Relaxed structures from a DFT study of the gas-phase ligand exchange AlH2Cl + SiH4 → AlH3 + SiH3Cl

They can include metastable forms and fragments. Learned potentials proposed many of the starting structures.

The products' complex (1 Al, 1 Cl, 6 H and 1 Si atoms, singlet), relaxed in ωB97X-D3(BJ):
9
pbc="F F F"
Al 0.363 0.129 -1.745
Cl 1.418 -0.325 0.492
H 0.088 -1.374 -2.181
H 1.54 0.962 -2.407
Si -0.388 -0.098 1.546
H -0.71 1.338 1.58
H -0.843 0.915 -1.049
H -1.397 -0.931 0.869
H -0.071 -0.616 2.895
